Simulation summary

[DFT (PBE)] Mn6Ir2N (P4/mmm): highest magnetic moment on any atom = 2.35 μB, net magnetization = 0.00 T, abs((N_↑ − N_↓)/(N_↑ + N_↓)) at EF = 0.0 %
[r²SCANh] Ni3O4 (Cmmm): highest magnetic moment on any atom = 1.66 μB, net magnetization = 0.00 T, energy advantage of parallel spin alignment over the best alternative arrangement = -113 meV per magnetic atom
[r²SCAN+U] LiFeF4 (P3121) (remark: the magnetic order is undecided): highest magnetic moment on any atom = 3.89 μB, net magnetization = 0.66 T, energy advantage of parallel spin alignment over the best alternative arrangement = 0.0 meV per magnetic atom
[DFT (r2SCAN)] K3CrS4 (P-42_1c): highest magnetic moment on any atom = 1.08 μB, net magnetization = 0.05 T, abs((N_↑ − N_↓)/(N_↑ + N_↓)) at EF = 100 %, energy advantage of parallel spin alignment over the best alternative arrangement = 0.0 meV per magnetic atom
[r²SCAN+U] LiAg2BiNiO5 (Cmcm): highest magnetic moment on any atom = 1.69 μB, net magnetization = 0.00 T, energy advantage of parallel spin alignment over the best alternative arrangement = -2 meV per magnetic atom
[DFT (r2SCAN)] WMn2Co4Ge (I41/amd): highest magnetic moment on any atom = 3.42 μB, net magnetization = 1.42 T, abs((N_↑ − N_↓)/(N_↑ + N_↓)) at EF = 76 %, energy advantage of parallel spin alignment over the best alternative arrangement = 228 meV per magnetic atom
[DFT (r2SCAN)] Ti8FeRh3 (P4/mmm) (remark: the magnetic order is undecided): highest magnetic moment on any atom = 0.90 μB, net magnetization = 0.01 T, abs((N_↑ − N_↓)/(N_↑ + N_↓)) at EF = 6 %, energy advantage of parallel spin alignment over the best alternative arrangement = 0.0 meV per magnetic atom
[HSE06+D3] VPS3 (C2/m): highest magnetic moment on any atom = 2.31 μB, net magnetization = 0.00 T, energy advantage of parallel spin alignment over the best alternative arrangement = -238 meV per magnetic atom
[r²SCAN+rVV10] Ni(NH3)2I2 (C2/m): highest magnetic moment on any atom = 1.35 μB, net magnetization = 0.00 T, energy advantage of parallel spin alignment over the best alternative arrangement = -223.6 meV per magnetic atom
[DFT (r2SCAN)] CuFe3O5F (Pc): highest magnetic moment on any atom = 3.73 μB, net magnetization = 0.00 T, energy advantage of parallel spin alignment over the best alternative arrangement = -207 meV per magnetic atom
[DFT (r2SCAN)] Ca2TiF6 (P-3m1): highest magnetic moment on any atom = 1.46 μB, net magnetization = 0.20 T, energy advantage of parallel spin alignment over the best alternative arrangement = 0.0 meV per magnetic atom
[DFT (r2SCAN)] ReP2O7 (Pa-3): highest magnetic moment on any atom = 1.44 μB, net magnetization = 0.00 T, energy advantage of parallel spin alignment over the best alternative arrangement = -12 meV per magnetic atom
[DFT (r2SCAN)] Li2Mn(SO4)F2 (P-1): highest magnetic moment on any atom = 4.17 μB, net magnetization = 0.00 T, energy advantage of parallel spin alignment over the best alternative arrangement = -4 meV per magnetic atom
[r²SCAN+rVV10] TlVF3 (Pm-3m): highest magnetic moment on any atom = 2.24 μB, net magnetization = 0.00 T, energy advantage of parallel spin alignment over the best alternative arrangement = -41 meV per magnetic atom
[r²SCAN+rVV10] KPbO2 (R-3m) (remark: the magnetic order is undecided): highest magnetic moment on any atom = 0.15 μB, net magnetization = 0.07 T, abs((N_↑ − N_↓)/(N_↑ + N_↓)) at EF = 40 %, energy advantage of parallel spin alignment over the best alternative arrangement = 1 meV per magnetic atom
[DFT (PBE)] TmCr(BO3)2 (R-3) (remark: 4f moments left out): highest magnetic moment on any atom = 2.44 μB, net magnetization = 0.00 T, energy advantage of parallel spin alignment over the best alternative arrangement = -1 meV per magnetic atom
[DFT (r2SCAN)] NpF4 (C2): highest magnetic moment on any atom = 2.62 μB, net magnetization = 0.00 T, energy advantage of parallel spin alignment over the best alternative arrangement = -1 meV per magnetic atom
[DFT (r2SCAN)] KMnTe2 (I-4m2): highest magnetic moment on any atom = 4.15 μB, net magnetization = 0.35 T, abs((N_↑ − N_↓)/(N_↑ + N_↓)) at EF = 100 %, energy advantage of parallel spin alignment over the best alternative arrangement = 32.3 meV per magnetic atom
[DFT (r2SCAN)] KLaRu2O6 (R32): highest magnetic moment on any atom = 1.10 μB, net magnetization = 0.39 T, abs((N_↑ − N_↓)/(N_↑ + N_↓)) at EF = 100 %, energy advantage of parallel spin alignment over the best alternative arrangement = 60.1 meV per magnetic atom
[DFT (r2SCAN)] Rb3CuF5 (I4/mcm) (remark: the magnetic order is undecided): highest magnetic moment on any atom = 0.74 μB, net magnetization = 0.07 T, energy advantage of parallel spin alignment over the best alternative arrangement = 0.0 meV per magnetic atom
[r²SCAN+rVV10] KMoBr4 (P2/c): highest magnetic moment on any atom = 2.15 μB, net magnetization = 0.00 T, energy advantage of parallel spin alignment over the best alternative arrangement = -2 meV per magnetic atom
[DFT (r2SCAN)] FeAg7O2 (R-3m): highest magnetic moment on any atom = 3.78 μB, net magnetization = 0.00 T, abs((N_↑ − N_↓)/(N_↑ + N_↓)) at EF = 0.0 %, energy advantage of parallel spin alignment over the best alternative arrangement = -72 meV per magnetic atom
[DFT (r2SCAN)] Rb3NiO2 (P4_2/mnm): highest magnetic moment on any atom = 0.82 μB, net magnetization = 0.08 T, energy advantage of parallel spin alignment over the best alternative arrangement = 0.0 meV per magnetic atom
[DFT (r2SCAN)] TlMnFeS3 (C222_1): highest magnetic moment on any atom = 3.55 μB, net magnetization = 0.00 T, energy advantage of parallel spin alignment over the best alternative arrangement = -546 meV per magnetic atom